Computed values

r²SCAN gives monoclinic K6Si2O7 in P2_1/c (biaxially strained by +4.5% in the (100) plane) a calculated min. direct gap of 3.984 eV.
PET-OMat-S (machine-learned potential) gives tetragonal intermetallic TiCo2Al2 in I4/mmm (biaxially strained by -1% in the (001) plane) a ΔE vs. the undeformed cell of 0.896 meV atom⁻¹ and a direction-averaged in-plane stress σip (positive for tension) of -1.131 GPa.